DFT results

When the dissociation of adsorbed IrCl3 into adsorbed IrCl2 and Cl on CH3-precovered Ir(111) (7.8 CH3 per nm²) (1.03 nm² cell) is calculated with harmonic transition-state theory on rev-vdW-DF2 (remark: this method missed its lab check on clean surfaces' barriers; may be too fast, as any rise to the separated fragments isn't counted), the decadic logarithm of the forward rate coefficient in s⁻¹ at 200 °C is 5.6, the decadic logarithm of the forward rate coefficient in s⁻¹ at 300 °C is 6.9, the decadic logarithm of the forward rate coefficient in s⁻¹ at 400 °C is 7.8 and the log10(reaction probability per collision from the gas) at 300 °C, site blocking by the layer ignored is 0.0.